First-principles data

InP (F-43m) (compressive loading in the [111] direction, uniaxial stress state) was studied in r2SCAN, where its length of the most stretched In–P bond at 10% compressive strain equals 2.544 angstrom, its length of the most stretched In–P bond at 12% compressive strain equals 2.545 angstrom, its length of the most stretched In–P bond at 14% compressive strain equals 2.547 angstrom, its length of the most stretched In–P bond at 16% compressive strain equals 2.550 angstrom, its length of the most stretched In–P bond at 18% compressive strain equals 2.557 angstrom and its length of the most stretched In–P bond at 20% compressive strain equals 2.564 angstrom.